## Ag4Al3 (Immm)
r²SCAN results
crystal density: 7.44 g/cm³
energy relative to competing phases: 11 meV atom⁻¹
crystal binding energy relative to isolated atoms: 3.22 eV per atom
total DOS at the Fermi energy: 0.24 per eV per atom

## CaY2Pd2 (R-3), no spin
r2SCAN+rVV10 results
crystal density: 5.89 g/cm³
crystal binding energy relative to isolated atoms: 4.63 eV per atom
total DOS at the Fermi energy: 0.883 per eV per atom

## BeCdSn2As4 (No. 82)
r²SCAN results
crystal density: 5.44 g/cm³
energy relative to competing phases: 23 meV atom⁻¹
crystal binding energy relative to isolated atoms: 3.06 eV per atom

## jadeite (NaAlSi2O6) (C2/c)
r2SCAN+rVV10 results
crystal density: 3.37 g/cm³
energy relative to competing phases: -29 meV atom⁻¹
crystal binding energy relative to isolated atoms: 6.22 eV per atom
experiment: density = 3.32 g/cm³ (pyroxene (jadeite))

## W6Mo (No. 148)
r²SCAN results
crystal density: 17.95 g/cm³
energy relative to competing phases: 4 meV atom⁻¹
crystal binding energy relative to isolated atoms: 7.65 eV per atom
total DOS at the Fermi energy: 0.40 per eV per atom

## YMg6Zr (P4/mmm)
r2SCAN+rVV10 results
crystal density: 2.88 g/cm³
energy relative to competing phases: 22 meV atom⁻¹
crystal binding energy relative to isolated atoms: 2.68 eV per atom
total DOS at the Fermi energy: 0.23 per eV per atom

## BaHfN2 (P4/nmm)
r²SCAN results
crystal density: 7.97 g/cm³
energy relative to competing phases: -115 meV atom⁻¹
crystal binding energy relative to isolated atoms: 6.07 eV per atom

## Ag2P3 (No. 12)
r²SCAN results
crystal density: 5.24 g/cm³
energy relative to competing phases: 14 meV atom⁻¹
crystal binding energy relative to isolated atoms: 3.21 eV per atom
experiment: Ag2P3 (phase not stated): density = 4.63 g/cm³ (293 K)